First-principles data

1. half-Heusler IrZrAs: r²SCAN average Zr vibrational frequency ωav 203 cm-1, average Ir vibrational frequency ωav 124 cm-1, average As vibrational frequency ωav 177 cm-1
2. CsUO3Cl (P21/m): r²SCAN average Cs vibrational frequency ωav 59 cm-1, average U vibrational frequency ωav 145 cm-1, average O vibrational frequency ωav 393 cm-1, average Cl vibrational frequency ωav 135 cm-1
3. ThAgTlSe3 (#63): r2SCAN+rVV10 average Tl vibrational frequency ωav 36 cm-1, average Ag vibrational frequency ωav 87 cm-1, average Th vibrational frequency ωav 96 cm-1, average Se vibrational frequency ωav 133 cm-1
4. CrInCu2O4 (#164): r2SCAN+U average Cu vibrational frequency ωav 161 cm-1, average In vibrational frequency ωav 187 cm-1, average Cr vibrational frequency ωav 290 cm-1, average O vibrational frequency ωav 481 cm-1
5. chalcopyrite-type CuPN2: r²SCAN average Cu vibrational frequency ωav 129 cm-1, average P vibrational frequency ωav 549 cm-1, average N vibrational frequency ωav 648 cm-1
6. NiNaH3 (#221): r²SCAN average Na vibrational frequency ωav 208 cm-1, average Ni vibrational frequency ωav 209 cm-1, average H vibrational frequency ωav 1022 cm-1
7. CdAl4As4S (R3m): r²SCAN average Cd vibrational frequency ωav 99 cm-1, average Al vibrational frequency ωav 303 cm-1, average As vibrational frequency ωav 176 cm-1, average S vibrational frequency ωav 256 cm-1
8. TlSc3B (#221): r²SCAN average Sc vibrational frequency ωav 178 cm-1, average Tl vibrational frequency ωav 63 cm-1, average B vibrational frequency ωav 472 cm-1
9. Lu6WO12 (R-3): r²SCAN average Lu vibrational frequency ωav 136 cm-1, average W vibrational frequency ωav 187 cm-1, average O vibrational frequency ωav 438 cm-1
10. MnBa2O4 (#139): r2SCAN+U average Ba vibrational frequency ωav 119 cm-1, average Mn vibrational frequency ωav 277 cm-1, average O vibrational frequency ωav 355 cm-1
11. purple plague (Al2Au): r²SCAN average Au vibrational frequency ωav 103 cm-1, average Al vibrational frequency ωav 254 cm-1
12. Sr3V2O3S4 (P63): r²SCAN mean phonon frequency 256 cm-1, Debye temperature θD from the average phonon frequency 491 K, maximum phonon gap 324 cm-1, zero-point energy (ZPE) 47.6 meV/atom, cV(298 K) 0.474 kJ/(kg K)
13. hexagonal Mn5Si3: r²SCAN average Mn vibrational frequency ωav 212 cm-1, average Si vibrational frequency ωav 320 cm-1
14. In2CdCu2Se5 (#8): r2SCAN+rVV10 mean phonon frequency 134 cm-1, Debye temperature θD from the average phonon frequency 258 K, maximum phonon gap 15 cm-1, zero-point energy (ZPE) 25.0 meV/atom, cV(298 K) 0.277 kJ/(kg K)
15. WTeSe (#164): r2SCAN+rVV10 average W vibrational frequency ωav 154 cm-1, average Te vibrational frequency ωav 151 cm-1, average Se vibrational frequency ωav 192 cm-1
16. normal spinel Al2MgO4: r²SCAN average Mg vibrational frequency ωav 381 cm-1, average Al vibrational frequency ωav 429 cm-1, average O vibrational frequency ωav 519 cm-1